DFT results

Formula; Space group; System; Method; Remark; Resistivity ρ at 300 K [μΩ cm]; experiment
C15 TaV2; Fd-3m; -; r²SCAN; doubtful; 115; -
Mo; Im-3m; +0.75% shear strain between [110] and [001]; PBEsol; -; 5; unstrained Mo (Im-3m): resistivity = 5.03 μΩ cm (273 K, ideal part, residual resistivity excluded)